Simulation summary

formula & space group & system & measured & method & remark & result \\
\hline
Cd$_6$S$_3$Se$_2$Te & Cm & neutral vacancy on the sulfur sublattice (V$_{\mathrm{S}}$) (site 1 of 3), 36-atom cell & - & PBE+D3(BJ) & - & calculated largest eigenvalue gap in the neighborhood of the Fermi level 1.047 eV; calculated HOMO-LUMO gap 1.047 eV \\
Ge2Sb2Se5 & P-3m1 & - & - & HSE06@PBE & - & calculated lowest direct band-gap energy E$_{dir}$ 0.453 eV \\
MgAu$_2$TiGe$_2$ & R3m & (11$\bar{2}$0) face, 8.6 Å film & - & RPBE & - & vacuum work function 4.27 eV \\
CoCu$_3$ & R$\bar{3}$m & - & - & MACE-MPA-0 (machine-learned potential) & without LO-TO splitting & highest optical phonon frequency at Γ 238 cm^-1 \\
C40 tantalum disilicide & - & (0001) face, 6.6 Å film & TaSi2 (P6222): work function 4.71 eV (298 K) & GGA-PBEsol & - & vacuum work function 4.53 eV \\
Sb$_4$SSe$_2$Te$_3$ & - & neutral vacancy on the selenium sublattice (V$_{\mathrm{Se}}$) (3-fold site) in a sheet, 20-atom cell & - & SCAN & doubtful & IP 4.34 eV \\
MnFeCo$_3$Ni$_3$ & P4mm & - & - & LAK & - & density of states within about 0.4 eV of the Fermi energy 0.625 states/eV per atom; spin polarisation near the Fermi level -57.27 %; largest on-site spin moment 3.537 μ_B \\
YGaO3 & R32 & - & - & MACE-MPA-0 (machine-learned potential) & - & single-crystal elastic constant C44 53.50 GPa; VRH Poisson's ratio 0.335; longitudinal sound speed in the polycrystalline material 6.553 km/s; aggregate shear-wave velocity V$_S$ 3.266 km/s; Debye characteristic temperature from elastic data 470.4 K \\